Computed values

crystal & space group & case & method & remark & result \\
\hline
monoclinic TaBiBa2O6 & - & - & MACE-MPA-0+D3(BJ) (machine-learned potential) & - & formation enthalpy -2.77 eV atom⁻¹ \\
LaInHgTe3 & Cmcm & - & DFT-HSE06 & - & formation enthalpy -0.89 eV atom⁻¹ \\
Al3CoPt2 & P4/mmm, #123 & - & DFT-PBEsol & - & B_0 202 GPa \\
WNb2Si3C6 & P3m1, #156 & -1% strain applied along the [1-100] axis & DFT-HSE06 & - & density of states within about 0.4 eV of the Fermi energy 0.204 states/eV per atom \\
ordered In0.2Al0.8As0.2Sb0.8 & Imm2, #44 & - & DFT-PBEsol & - & calculated minimum direct band gap 0.897 eV \\
CuNi2Zr & I4/mmm, #139 & - & MS0 & - & volume per atom 13.1 Å³/atom \\
Ba2NiO4 & Fd-3m & - & DFT-PBEsol & - & maximum local spin moment 1.960 μB \\
C10H6Br2N2O4 & P-1, #2 & at 2 GPa & HSE06+D3 & - & unit-cell parameter a 4.759 Å; b-axis length 5.799 Å; cell length c 10.13 Å; ρ_calc 2.348 g/cm3; mean nearest-neighbor separation 1.222 Å; minimum distance from O to its nearest neighbors 1.024 Å \\
Fe3TiHfP2 & R3m, #160 & - & LDA (VWN) & doubtful & CBM effective mass 2.19 m_e \\
AuAg3Ti3 & Cmmm, #65 & -2.4% (010) biaxial strain & DFT-r2SCAN & - & density of states within about 0.4 eV of the Fermi energy 0.515 states/eV per atom; spin polarization around the Fermi energy 10.38 %; maximum local spin moment 0.842 μB; mean in-plane stress σ_∥ (positive = tensile) -3.058 GPa \\
W3Ta2C2N3 & Amm2, #38 & - & DFT-PBEsol & - & calculated band gap E_g 0.00 eV \\
tetrafluorogermane & C2/c, #15 & - & DFT (LDA) & doubtful & directional harmonic mean hole mass ⟨1/m_h*⟩⁻¹ 6.006 m_e \\
LiCa & Pm-3m, #221 & - & PET-OMAD-S (machine-learned potential) & - & speed of sound (longitudinal, polycrystalline) 4.638 km s⁻¹; isotropic aggregate V_S 2.619 km s⁻¹; elastic Debye temperature θ_D 277.6 K \\
In2B4N3As3 & Amm2 & - & r²SCAN+D3(BJ) & doubtful: the gap is so narrow that the bands may be crossed or inverted & calculated band gap E_g 0.07 eV \\
Al4NPAs2 & P-4m2, #115 & - & PET-MAD-S 1.6 (machine-learned potential) & - & B_0 88 GPa \\
CrNi & P4/mmm & - & PBEsol+DMFT & - & largest long-lived d-shell local moment in the paramagnetic state 0.448 μB; largest instantaneous d-shell magnetic moment 2.070 μB; m*/m_band 1.510 \\
CoNi2Sn8 & P-1 & - & MACE-MPA-0 (machine-learned potential) & - & B_0 72 GPa \\
ordered ZrS0.2Se1.8 & P3m1, #156 & - & HSE06+D3 & - & volume per atom 25.7 Å³/atom \\
ordered HfS0.4Se1.6 & C2/m, #12 & - & r²SCAN+rVV10 & - & volume per atom 24.7 Å³/atom \\
MgZnSe2 & P3m1 & - & DFT-PBEsol & - & elastic Debye temperature θ_D 245.8 K \\
AlNiCoTi & F-43m, #216 & - & DFT-PBEsol & doubtful & maximum local spin moment 0.489 μB \\
TiLiRbF6 & P312, #149 & - & DFT-PBEsol & - & static k value 6.2 \\
CaSb2RuO6 & R3, #146 & -1.5% strain applied along the [0001] axis & OFR2 & - & density of states within about 0.2 eV of the Fermi energy 0.399 states/eV per atom; spin polarization around the Fermi energy -98.02 %; maximum local spin moment 1.300 μB \\
Mg3Ga2O6 & R3m & on the lattice of Mg3In2O6 & DFT-HSE06 & - & calculated minimum direct band gap 3.278 eV \\